Compound & Space group & System & Functional & Remark & Result \\
\hline
Cr$_2$FeRhN & #25 & - & r²SCAN with spin–orbit coupling & - & magnetocrystalline anisotropy constant 0.32 MJ/m³; magnetocrystalline anisotropy energy 0.040 meV per magnetic atom \\
Mn2NbSe6 & C2/m & - & r²SCAN with spin–orbit coupling & - & magnetocrystalline anisotropy constant 0.13 MJ/m³; magnetocrystalline anisotropy energy 0.053 meV per magnetic atom; magnetocrystalline anisotropy field μ₀H_A 0.81 T; hardness parameter κ 1.00; theoretical (BH)_max 33 kJ/m³ \\
Dy$_3$FeGaS$_7$ & #173 & - & r²SCAN shifted to the HSE06 gap & - & long-wavelength refractive index 2.43; high-frequency dielectric constant 5.89; index of refraction n for 589 nm light 2.53; birefringence Δn at long wavelengths 0.053; Δn at 589 nm 0.074; direct absorption onset at α = 1 μm⁻¹ 2.86 eV \\
Pt(SO$_4$)$_2$ (platinum(IV) sulfate) & #12 & at 300 kelvin & r²SCAN+rVV10 & - & median lifetime of the phonons responsible for heat conduction along the hardest heat-flow direction 7.2 ps \\
HfPt6Zn & P4/mmm & - & r2SCAN & - & zz component of the Hf electric-field-gradient tensor in its principal axis system -2.00 ×10²¹ V/m²; modulus of the hafnium nuclear quadrupole coupling e²Qq/h 163 MHz; maximum hafnium nuclear quadrupole resonance (NQR) frequency 34.9 MHz \\
NiPd$_8$Ga$_2$ & #12 & - & r2SCAN & - & modulus of the gallium nuclear quadrupole coupling e²Qq/h 15.5 MHz; maximum gallium nuclear quadrupole resonance (NQR) frequency 8.47 MHz \\
Sr$_3$CdIrO$_6$ & #167 & - & r2SCAN & - & unsigned on-site spin magnetic moment (Ir, w/ SOC) 0.07 Bohr magnetons; net spin moment with SOC 0.15 μB per formula unit \\
Tl$_3$BiSe$_4$ & #166 & - & r²SCAN+rVV10 & - & zz component of the Bi electric-field-gradient tensor in its principal axis system 1.28 ×10²¹ V/m²; quadrupole asymmetry parameter for bismuth 0.00; modulus of the bismuth nuclear quadrupole coupling e²Qq/h 13.0 MHz; maximum bismuth nuclear quadrupole resonance (NQR) frequency 2.17 MHz \\
Pb$_5$Zr$_2$Ti$_3$O$_{15}$ (PZT 40/60) & #25 & holes in the valence band & r²SCAN with spin–orbit coupling & - & maximum power factor divided by relaxation time at room temperature 6.2 ×10¹⁰ W/(m K² s); maximum power factor divided by relaxation time at 600 K 14 ×10¹⁰ W/(m K² s); maximum power factor divided by relaxation time at 900 K 28 ×10¹⁰ W/(m K² s) \\
CaSn$_4$Te$_5$ & #71 & n-type carriers & r²SCAN with spin–orbit coupling & The undoped crystal's own electrons and holes change the coefficient by 10 μV/K or more up to 10¹⁸ per cm³ at 600 K and up to 10¹⁹ at 900 K, and the second set's often at heavier doping and lower temperature too. Those values, of which some even have their sign reversed, hang on the gap, and on giving electrons and holes the same relaxation time. r2SCAN usually makes a gap too narrow. HSE06 gives these bands a gap of 0.40 eV & maximum power factor divided by relaxation time at room temperature 16 ×10¹⁰ W/(m K² s); maximum power factor divided by relaxation time at 600 K 63 ×10¹⁰ W/(m K² s); maximum power factor divided by relaxation time at 900 K 130 ×10¹⁰ W/(m K² s) \\
Ba$_2$Zn$_2$Sb$_2$O & #194 & n-type carriers & r²SCAN with spin–orbit coupling & The undoped crystal's own electrons and holes change the coefficient by 10 μV/K or more up to 10¹⁸ per cm³ at 900 K, and the second set's often at heavier doping and lower temperature too. Those values hang on the gap, and on giving electrons and holes the same relaxation time. r2SCAN usually makes a gap too narrow. HSE06 gives these bands a gap of 0.85 eV & maximum power factor divided by relaxation time at room temperature 12 ×10¹⁰ W/(m K² s); maximum power factor divided by relaxation time at 600 K 35 ×10¹⁰ W/(m K² s); maximum power factor divided by relaxation time at 900 K 61 ×10¹⁰ W/(m K² s) \\
CaLa$_2$Ir$_2$ & #127 & Ir-193 Mossbauer data & r2SCAN & - & quadrupole splitting (QS) at the Ir site 1.20 mm/s; zz component of the Ir electric-field-gradient tensor in its principal axis system 7.24 ×10²¹ V/m²; quadrupole asymmetry parameter for iridium 0.67 \\